First-principles data

We ran r²SCAN on CsCl-type RhAl with its (110) face coated by a thin layer of melt-quenched TiN (surface cell of 100 Å², layer of 44 atoms/nm², ensemble average over 2 samples) (remark: a learned potential made the layer) and found that its mean Al-N bond length between added atoms and the substrate is 2.16 Å, its mean Al-Ti bond length between added atoms and the substrate is 3.04 Å, its mean Rh-N bond length between added atoms and the substrate is 2.32 Å and its mean Rh-Ti bond length between added atoms and the substrate is 2.83 Å.
We ran r²SCAN on N/RuAl(110), CsCl-type substrate, N coverage of 8.0 atoms/nm² after random deposition and anneal (configurational average (2 samples), supercell area A = 101 Å²) and found that its mean Al-N bond length between added atoms and the substrate is 1.86 Å and its mean Ru-N bond length between added atoms and the substrate is 2.03 Å.
We ran r²SCAN on Al-terminated θ-CuAl2(110) under a thin melt-quenched TiN layer (layer of 44 atoms per nm², mean of 2 samples, cut with its top layer 1.35 Å above the next (Al) layer, termination variant 1, 163 Å² surface cell) (remark: a learned potential made the layer) and found that its mean Al-N bond length between added atoms and the substrate is 1.97 Å and its mean Al-Ti bond length between added atoms and the substrate is 2.92 Å.